- Ce3Si6N11 in P4bm, neutral N vacancy, N-rich: r2SCAN defect formation enthalpy ΔH$_{f}$ 4.50 eV
- Hf3AgC2 in P63/mmc: r2SCAN ΔH$_{f}$ -0.73 eV atom⁻¹
- GdCd$_{7}$Zn$_{8}$AsTe$_{7}$Se$_{8}$ in Cm: r2SCAN+rVV10 (remark: the magnetic order is undecided) energy gain of the FM state over the most stable alternative spin configuration -1 meV per magnetic atom
- Cr$_{3}$C$_{2}$ in Fddd: r2SCAN largest local moment 1.69 μ_B, magnetization 0.00 T, Fermi-level spin polarization magnitude 0.00 %, energy gain of the FM state over the most stable alternative spin configuration -76 meV per magnetic atom
- Ti$_{2}$BiO in I4/mmm: r2SCAN largest local moment 1.11 μ_B, magnetization 0.10 T, Fermi-level spin polarization magnitude 10 %, energy gain of the FM state over the most stable alternative spin configuration 11 meV per magnetic atom
- Na2CaMn2V2SiO12 in I41/acd: r2SCAN O₂ evolution overvoltage 0.83 V, ΔG_O* − ΔG_OH* 1.15 eV, free energy of adsorption ΔG$_{ads}$ of OH 0.25 eV, absolute deviation of ΔG_O − ΔG_OH from 1.6 eV 0.45 eV
- Fe$_{2}$Co in P$\bar{3}$m1, (10$\bar{1}$2) surface, slab: large: RPBE H adsorption energy (RPBE) -0.53 eV, N adsorption energy (RPBE) -0.79 eV, ΔE_H* − ΔE_N* (RPBE) 0.26 eV
- orthorhombic ZnSiN2 in Pna21, (100) surface: r2SCAN+rVV10 surface formation energy 2.38 J/m²
- orthorhombic ZrFeGe2 in Pbam: r2SCAN modulus of elasticity in shear 80 GPa, tensile modulus 200 GPa
- MgHg$_{2}$CdS$_{4}$ in I$\bar{4}$2m: r2SCAN+rVV10 magnetic moment 0.00 μB per atom
- Bi$_{13}$O$_{20}$ in R3, (12$\bar{3}$2) surface: r2SCAN (remark: perhaps lowered by a distortion) surface formation energy 0.50 J/m²
- Zn$_{2}$Te$_{3}$O$_{8}$ in C2/c: r2SCAN magnetic moment 0.00 μB per atom
- LaPt$_{4}$Hg in F$\bar{4}$3m, (100) surface: r2SCAN electron work function 3.47 eV
- CsNb$_{30}$C$_{15}$O$_{6}$ in Cm: r2SCAN mean atomic volume 14.6 Å³/atom
- PaGe$_{2}$ in Cmcm: r2SCAN mean atomic volume 21.3 Å³/atom
- CuAs$_{2}$O$_{6}$ in C2/m: r2SCAN modulus of elasticity in shear 57 GPa, tensile modulus 152 GPa
- CsRu3O6 in P21/m, (001) surface, slab: large: r2SCAN E$_{ads}$ of CO (r2SCAN) -0.23 eV
- Ta4Ge2C3 in P-3m1, (0001) surface: r2SCAN surface formation energy 0.71 J/m²
- Sr$_{4}$CoNi$_{3}$B$_{4}$N$_{4}$ in P$\bar{4}$2m: r2SCAN magnetic moment 0.00 μB per atom
- SrCa3Cd2O6 in C2/m, (131) surface: r2SCAN ionization potential (IP) 4.37 eV
- Ba$_{2}$MgTe$_{3}$ in Pnma: r2SCAN modulus of elasticity in shear 17 GPa, tensile modulus 44 GPa
- NiSi$_{4}$B$_{28}$As$_{30}$ in R3m: r2SCAN mean atomic volume 14.1 Å³/atom
- CsCl-type MgRh: r2SCAN+rVV10 theoretical density 7.23 g/cm³, energy relative to competing phases -58 meV per atom, cohesive energy per atom 4.26 eV atom⁻¹, total DOS at the Fermi energy 0.44 per eV per atom
- Cd$_{27}$Be$_{6}$Ga$_{2}$S$_{35}$ in P1, (001) surface: r2SCAN surface formation energy 0.55 J/m²